compound & space group & method & remark & result \\
\hline
AgGa3Ti5 & P63/mcm & DFT (r2SCAN) & - & mean net atomic charge of Ti from Bader analysis 0.96 e; mean net atomic charge of Ag from Bader analysis -0.56 e; mean net atomic charge of Ga from Bader analysis -1.41 e \\
RhAsP & P21/c & DFT (r2SCAN) & - & me* 1.60 m_e \\
Ag2F8NaSn & P2/m & r2SCAN+rVV10 & - & hole eff. mass (b direction) 16 m_e \\
Cs2HoSe4Tm & P2/m & hybrid DFT (HSE06) & 4f levels left out & calculated Eg^dir 2.57 eV \\
AmRbS2 & R-3m & r2SCAN+rVV10 & - & nearest-neighbour bond length d(Am–S) 2.81 angstrom; nearest-neighbour bond length d(Rb–S) 3.33 angstrom \\
ZrC5H5Br3 & P-1 & r2SCAN+rVV10 & - & C11 38.5 GPa; C12 4.4 GPa; C13 12.8 GPa; C22 22.3 GPa; C23 11.3 GPa; C33 29.5 GPa \\
Nb2SbZr & Cmcm & DFT (r2SCAN) & - & N(EF) with SOC 0.56 per eV per atom \\
CaFeGe2Ni & I-4m2 & DFT (r2SCAN) & - & ρλ along the worst axis 127 ×10⁻¹⁶ Ω m² \\
Cr2O9P2Zn & Pnma & r2SCAN+U & - & d ln μ/d ln V of the magnetic moment μ 0.03; modulus of hydrostatic compression 76.2 GPa \\
B4MnV & P6/mmm & DFT (r2SCAN) & - & interband contribution to ε2 at 0.5 eV 40; interband contribution to ε2 at 0.75 eV 46; interband contribution to ε2 at 1 eV 38; interband contribution to ε2 at 1.25 eV 34; interband contribution to ε2 at 1.5 eV 27; interband contribution to ε2 at 2 eV 19 \\
Sc14YZr & P4/mmm & DFT (r2SCAN) & - & mean net atomic charge of Zr from Bader analysis -2.95 e \\
Ge4ScZr & Amm2 & DFT (r2SCAN) & - & B0 99 GPa \\